First-principles data

compound & symmetry & case & theory & remark & result \\
\hline
CdI2-type hafnium(IV) selenide & - & - & DFT (LDA) & - & V/N 23.4 A^3/atom \\
CdZnSSe & #25 & under an applied pressure of 0.5 GPa & PET-MAD-S 1.6 (machine-learned potential) & - & V/N 23.7 A^3/atom \\
ScTiN$_{2}$ & #156 & - & PW91 & - & N(E) within ~0.4 eV of E$_{F}$ 0.272 states/eV per atom \\
Li$_{2}$HfMoO$_{6}$ & #146 & - & GW (G0W0@PBE) & - & calculated bandgap 4.91 eV \\
GeCSi$_{10}$ & #8 & shear strain of +3.38% between the [010] and [001] directions & GFN1-xTB (tight binding) & without LO-TO splitting & maximum zone-center phonon frequency (no LO-TO splitting) 603 1/cm \\
CaSbSe$_{3}$ & #148 & - & PET-OMAD-S+D3(BJ) (machine-learned potential) & - & K$_{0}$ 30 GPa \\
tungsten(VI) sulfide & #129 & under an applied pressure of 0.5 GPa & PBE+D3(BJ) & - & a-axis lattice constant 6.299 Å; c 5.598 Å; density 4.187 g/cm^3; nearest-neighbor distance averaged over all atoms 2.215 Å; shortest bond length from S to its first coordination sphere 2.124 Å; maximum first-shell bond length around sulfur 2.307 Å \\
cubic lead(II) zirconate & #221 & - & DFT-PBE & doubtful; without LO-TO splitting & maximum zone-center phonon frequency (no LO-TO splitting) 520 1/cm \\
GeSi$_{2}$ & #156 & same cell size and shape as SnSi$_{2}$ & DFT-r2SCAN & - & nearest-neighbor distance averaged over all atoms 2.508 Å; mean bond length between the Ge site and its 4 nearest neighbours 2.532 Å \\
In$_{3}$B$_{5}$As$_{8}$ & #6 & - & DFT-PBEsol & - & average In-site bond length (first coordination sphere) 2.586 Å \\
ZrPtSe$_{4}$ & #13 & biaxial ε$_{∥}$ = -1%, (100) plane & PBE+D3(BJ) & - & maximum first-shell bond length around platinum 2.606 Å; strain along the (100) plane normal 0.951 % \\
nickel diantimonide & #58 & - & DFT-r2SCAN & - & lowest zone-centre optic mode frequency (negative when imaginary) 88.57 1/cm \\